Calculated properties

hybrid DFT (HSE06) predicts that a C–N defect pair (C_Si–N_C) in 4H-SiC (4H polytype, charge 0, spin 1/2, on the hexagonal site of C and the quasi-cubic site of Si, about Cs symmetry, nucleus: C with 3 C at 1.57 Å, part of the defect and with the most spin) has a ¹³C Fermi contact term a of 109 MHz, a ¹³C anisotropic hyperfine parameter b (A∥ = a + 2b) of 62.2 MHz, a Voronoi spin population of the atom of 0.586 electrons, a N_s↑ − N_s↓ in the atom's PAW sphere of 0.027 electrons and a net p-electron spin within the atom's projector augmented-wave sphere of 0.339 electrons.

PBEsol on HSE06 geometries predicts that substitutional Co (Co_C) in cubic diamond (C) (charge -2, spin 3/2, about Td symmetry, nucleus: C with 3 C at 1.49 Å and 1 Co at 1.78 Å, 1.78 Å from the atom with the most spin, mean of 4 alike) has a ¹³C Fermi contact term a of -2.68 MHz, a ¹³C anisotropic hyperfine parameter b (A∥ = a + 2b) of 6.86 MHz and a Voronoi spin population of the atom of 0.164 electrons.